crystal; case; method; Mayer bond order for the additional inter-reactant Br-Zn bond; Hirshfeld charge of the first reactant fragment [e]
intermediate complex in the ligand exchange ScBr3 + Zn(C2H5)2 → Sc(C2H5)Br2 + Zn(C2H5)Br in the gas phase; singlet, both breaking and forming bonds present, off the reaction path; ωB97X-D3(BJ); 0.24; -0.18